Simulation summary

Pb3Sn2Se2Te3 [No. 160], (11-20) facet, slab thickness = 4.4 Å | HSE06 | mean distance to the nearest neighbour: 2.866 Å | distance between the film's outermost nuclei: 2.124 Å | shortest distance between two atoms: 2.745 Å
Zr2TiTe6 [No. 12], sheet, layer count 2 | r²SCAN+D3(BJ) | mean distance to the nearest neighbour: 2.834 Å | height between the outermost atoms: 10.36 Å | mean spacing of the layers: 6.729 Å
AuTlS2 [No. 127], (100) facet, slab thickness = 14.8 Å | HSE06 | mean distance to the nearest neighbour: 2.588 Å | distance between the film's outermost nuclei: 13.59 Å | shortest distance between two atoms: 2.348 Å
γ-lithium iron dioxide, (001) facet, slab thickness = 8.1 Å | r²SCAN | mean distance to the nearest neighbour: 2.008 Å | distance between the film's outermost nuclei: 6.638 Å | shortest distance between two atoms: 1.952 Å
tantalum(IV) selenide (TaSe2) [No. 64], sheet, layer count 3 | rVV10 | mean distance to the nearest neighbour: 2.633 Å | height between the outermost atoms: 16.38 Å | mean spacing of the layers: 6.495 Å
ScAgGa [No. 71], (100) facet, slab thickness = 6.7 Å | r²SCAN | mean distance to the nearest neighbour: 2.702 Å | distance between the film's outermost nuclei: 4.774 Å | shortest distance between two atoms: 2.539 Å
Sr2CdO3 [No. 164], (10-10) facet, slab thickness = 12.3 Å | HSE06 | mean distance to the nearest neighbour: 2.293 Å | distance between the film's outermost nuclei: 11.32 Å | shortest distance between two atoms: 2.143 Å
Ti3WRu2 [P4/mmm], (110) surface, 4.3 Å film | r²SCAN | mean distance to the nearest neighbour: 2.511 Å | distance between the film's outermost nuclei: 2.320 Å | shortest distance between two atoms: 2.493 Å
BaSF [No. 12], (100) facet, slab thickness = 8.8 Å | HSE06 | mean distance to the nearest neighbour: 2.378 Å | distance between the film's outermost nuclei: 7.648 Å | shortest distance between two atoms: 2.073 Å
CaY2O2 [No. 139], (100) facet, slab thickness = 3.9 Å | r²SCAN | mean distance to the nearest neighbour: 2.507 Å | distance between the film's outermost nuclei: 3.167 Å | shortest distance between two atoms: 2.157 Å
InAlSe2 [C2/c], (010) surface, 12.1 Å film | r²SCAN | mean distance to the nearest neighbour: 2.566 Å | distance between the film's outermost nuclei: 10.88 Å | shortest distance between two atoms: 2.369 Å
Ni5GeAs2, (001) film, about 11 Å thick, orientation given in the ordered crystal's axes, with phosphorus in place of the outermost arsenic | PBEsol | mean distance to the nearest neighbour: 2.298 Å | height between the outermost atoms: 9.848 Å | distance from a replaced site to the nearest atom of the rest of the film: 2.169 Å
AsSeCl [No. 186], sheet, layer count 5 | r²SCAN+D3(BJ) | mean distance to the nearest neighbour: 2.623 Å | height between the outermost atoms: 27.57 Å | mean spacing of the layers: 6.119 Å
Fe4Pt5Ni [No. 123], (101) facet, slab thickness = 10.6 Å | PBEsol | mean distance to the nearest neighbour: 2.530 Å | distance between the film's outermost nuclei: 10.01 Å | shortest distance between two atoms: 2.380 Å
AuSb [No. 166], (11-20) facet, slab thickness = 6.1 Å | r²SCAN | mean distance to the nearest neighbour: 2.714 Å | distance between the film's outermost nuclei: 4.074 Å | shortest distance between two atoms: 2.680 Å
SrLa2Cu6 [No. 191], (10-10) facet, slab thickness = 19.1 Å | r²SCAN | mean distance to the nearest neighbour: 2.674 Å | distance between the film's outermost nuclei: 17.10 Å | shortest distance between two atoms: 2.442 Å
IrRh2CoAl4 [No. 166], (11-20) facet, slab thickness = 6.2 Å | r²SCAN | mean distance to the nearest neighbour: 2.514 Å | distance between the film's outermost nuclei: 4.284 Å | shortest distance between two atoms: 2.488 Å
YAgS2 [No. 156], (11-20) facet, slab thickness = 6.0 Å | HSE06 | mean distance to the nearest neighbour: 2.486 Å | distance between the film's outermost nuclei: 4.244 Å | shortest distance between two atoms: 2.368 Å
In3Ga3Se4Te2 [No. 8], sheet, 1 monolayer | r²SCAN+D3(BJ) | mean distance to the nearest neighbour: 2.562 Å | height between the outermost atoms: 5.609 Å | lattice constant a: 3.982 Å | lattice constant b: 20.67 Å
SrAs [P-6m2], (11-20) surface, 9.6 Å film | r²SCAN | mean distance to the nearest neighbour: 2.772 Å | distance between the film's outermost nuclei: 7.122 Å | shortest distance between two atoms: 2.481 Å
Pd2Ag7 [P-31m], (10-10) surface, 17.0 Å film | r²SCAN | mean distance to the nearest neighbour: 2.806 Å | distance between the film's outermost nuclei: 15.72 Å | shortest distance between two atoms: 2.717 Å
pilsenite (Bi4Te3), (11-20) facet, slab thickness = 6.7 Å | PBEsol | mean distance to the nearest neighbour: 3.017 Å | distance between the film's outermost nuclei: 4.498 Å | shortest distance between two atoms: 2.974 Å
MgCd3SeTe3 [No. 156], (11-20) facet, slab thickness = 6.8 Å | HSE06 | mean distance to the nearest neighbour: 2.707 Å | distance between the film's outermost nuclei: 5.029 Å | shortest distance between two atoms: 2.579 Å
oxovanadium(V) phosphate (VPO5) [No. 129], sheet, layer count 2 | HSE06+D3 | mean distance to the nearest neighbour: 1.536 Å | height between the outermost atoms: 6.557 Å | mean spacing of the layers: 4.461 Å